Computed values

formula & symmetry & case & method & remark & result \\
\hline
OH on clean RuO2(110) & - & coverage 0.85 per nm², intact & rev-vdW-DF2 & - & shortest bond from adsorbate O to surface Ru 1.92 Å \\
HfS2 (P-3m1) with Ta on 4.17% of the Hf sites (6.2×10²⁰ cm⁻³) & - & bulk layered crystal, periodic array of neutral dopants, at the undoped r2SCAN+rVV10 lattice, site symmetry -3m, no spin-orbit coupling & r²SCAN on r²SCAN+rVV10 geometries & not checked against measurements; another form is close in energy, and other methods may prefer it; its carriers are neither clearly free nor bound & shift of the valence band edge on doping (aligned at the host's cores) -0.013 eV; spectral weight kept by the valence band edge 100 %; share of the valence band edge on Ta 0.1 %; spin splitting of the valence band edge (minority minus majority) 0.005 eV \\
Ge & Fd-3m & Bi replacing Ge at the 90° Lomer dislocation, Burgers vector 1/2⟨110⟩, line along ⟨110⟩, glide plane (001), core structure: 5/7 ring, one defect per 16.1 Å of line & r2SCAN & the crystal between the cell's cores is strongly sheared & distance from Bi to its nearest atom (at the core, charge +1) 2.77 Å; Löwdin charge of Bi (at the core, charge +1) 0.28 e; distance of its best site from the core's centre (charge +1) 2.8 Å; excess Voronoi volume of its best site in the clean core (charge +1) 22.3 % \\
one Al adatom on the Se-terminated face of free-standing Janus WSSe monolayer (2H phase) & - & - & HSE06 & not checked against measurements & formation energy when neutral (from fcc Al) 2.79 eV \\